DFT results

We ran RPBE on the (001) surface of Nb2S (space group C2/m) and found that its RPBE E_ads(H2, molecular) is -0.15 eV.